DFT results

crystal, space group, case, expt., theory, remark, result
zinc-blende carborundum, -, "indium incorporated on the silicon sublattice, 1-in-16 replacement", -, PET-OMat-S (machine-learned potential), -, energy of substitution 4.0 eV
intermetallic Fe5Co(010), "Cmmm, No. 65", 8.0-Å-thick slab, -, MEAM (force field), -, γ_surf 2.3 J/m2
wurtzite magnesium telluride, "P63mc, No. 186", -, "band gap = 3.49 eV (β, wurtzite, direct)", HSE06@PBE, -, calculated energy gap 3.1 eV
magnesium germanium nitride, "P3m1, No. 156", "neutral vacant germanium site, +2% biaxial strain in the (0001) plane of the ordered structure, 36-atom supercell", -, PBEsol, -, maximum displacement of a host atom from its unrelaxed position 0.453 angstrom
ZrTiH4 (zirconium titanium hydride), "C2/m, No. 12", "hafnium incorporated on the zirconium sublattice, 1-in-4 replacement", -, vdW-DF-C09, -, N(E) within ~0.4 eV of EF 0.327 states/eV per atom
tetragonal lanthanum carbide(110), "I4/mmm, No. 139", 8.3-Å-thick slab, -, PBEsol, -, vacuum work function 2.6 eV
Al5PAs4, Cm, -, -, PBEsol+D3, -, calculated energy gap 1.4 eV
chalcopyrite zinc germanium diarsenide(110), "I-42d, No. 122", 5.9-Å-thick slab, -, MACE-MPA-0 (machine-learned potential), -, γ_surf 0.5 J/m2
Pb2TeS(11-20), "R-3m, No. 166", 4.4-Å-thick slab, -, PBE, doubtful: it includes the strain energy of another functional's geometry, γ_surf 0.1 J/m2
In2PAs(110), "I-42d, No. 122", 4.3-Å-thick slab, -, optB88-vdW, doubtful: it includes the strain energy of another functional's geometry, γ_surf 0.6 J/m2
PtNiGe (platinum nickel germanide), "Pmmn, No. 59", "copper incorporated on the nickel sublattice, doped with 12.5% copper", -, r2SCAN, -, N(E) within ~0.4 eV of EF 0.406 states/eV per atom
In2Al3P4As(100), "Imm2, No. 44", 6.0-Å-thick slab, -, HSE06@PBE, -, conduction band minimum below the vacuum level 4.7 eV
gallium(III) antimonide, -, -, -, LDA, -, V/N 28 Å³/atom
La2Si3O9, "P63/m, No. 176", "boron incorporated on the silicon sublattice, 1-in-6 replacement", -, HSE06, -, calculated largest energy gap near the Fermi level 4.334 eV; calculated highest occupied to lowest unoccupied eigenvalue gap 1.809 eV; total magnetization of the cell 1 Bohr magnetons; highest spin moment of any atom 0.399 Bohr magnetons
HfZrN2 (hafnium zirconium nitride), "R-3m, No. 166", "neutral vacant nitrogen site, supercell size: 28 atoms", -, r2SCAN, -, N(E) within ~0.4 eV of EF 0.324 states/eV per atom
VTaC2 (vanadium tantalum carbide), "R-3m, No. 166", "(10-10) face, 5.2-Å-thick slab", -, LDA, -, N(E) within ~0.2 eV of EF 0.515 states/eV per atom
In2GaSbAs2, "P3m1, No. 156", "neutral antisite gallium on the antimony sublattice (next to 3 Ga and 1 In), supercell size: 36 atoms, reference: pure elements", -, r2SCAN, -, formation energy 1.3 eV
NaIn2, P6/mmm, "(10-11) surface, 13.8 Å film", -, r2SCAN, -, vacuum work function 3.4 eV
alpha-aluminium oxide, "R-3c, No. 167", -, "formation enthalpy = -1669.8 kJ/mol (α (corundum), 298 K)", PBE, -, E_form -3.0 eV/atom
SrCu2Sb2, P4/nmm, "neutral Sb vacancy (5-fold site), 30-atom cell", -, optB88-vdW, -, N(E) within ~0.4 eV of EF 0.283 states/eV per atom
intermetallic NiCoAl(110), "F-43m, No. 216", 3.9-Å-thick slab, -, MEAM (force field), -, γ_surf 1.0 J/m2
aluminium antimonide(110), -, 6.5-Å-thick slab, "electron affinity = 3.65 eV (single crystal, (110) face, photoelectric threshold minus gap)", vdW-DF-C09, -, conduction band minimum below the vacuum level 4.7 eV
niobium(IV) selenide, "P63/mmc, No. 194", -, "a = 3.44 Å, density = 6.28 g/cm³", PBE+D3(BJ), -, unit-cell edge length a 3.419 angstrom; c lattice constant 12.13 angstrom; calculated density 6.782 g/cm³; mean nearest-neighbour distance 2.590 angstrom; mean interlayer distance 6.067 angstrom
Ga2TeSe, "R-3m, No. 166", -, -, PBE+D3(BJ), -, N(E) within ~0.2 eV of EF 0.397 states/eV per atom; Fermi velocity averaged over the Fermi surface 9.639 10⁵ m/s
intermetallic NiAg2Cu3(100), "C2/m, No. 12", 11.9-Å-thick slab, -, PBEsol, -, vacuum work function 4.5 eV
HgZnS2, P3m1, -, -, r2SCAN, -, unit-cell edge length a 3.971 angstrom; c lattice constant 6.635 angstrom
GST-225, "Cm, No. 8", "bismuth incorporated on the antimony sublattice (site 1 of 2), 1-in-8 replacement", -, r2SCAN, -, unit-cell edge length a 13.59 angstrom; b-axis length 6.099 angstrom; c lattice constant 9.607 angstrom; average distance from the impurity site to the 6 nearest atoms 3.150 angstrom; atomic volume change ΔΩ/Ω0 0.745 %
B1 rubidium hydride, -, "neutral vacant hydrogen site, supercell size: 32 atoms", -, r2SCAN, -, average outward displacement of the defect's nearest neighbors 0.102 angstrom; maximum displacement of a host atom from its unrelaxed position 0.102 angstrom
BaCu2PAs, I4mm, "(100) surface, 6.1 Å film", -, PBEsol, -, mean nearest-neighbour distance 2.482 angstrom; film thickness measured between the outermost atomic centers 4.484 angstrom; shortest interatomic distance 2.203 angstrom
PbSn4Se5 (lead tin selenide), "I4/mmm, No. 139", -, -, MACE-MPA-0 (machine-learned potential), -, E_form -0.5 eV/atom
intermetallic AuInSn2, "P-6m2, No. 187", -, -, LDA, -, N(E) within ~0.4 eV of EF 0.455 states/eV per atom
PbSbAsO6, P312, "(11-20) surface, 5.2 Å film", -, PBE, -, mean nearest-neighbour distance 1.885 angstrom; film thickness measured between the outermost atomic centers 4.207 angstrom; shortest interatomic distance 1.684 angstrom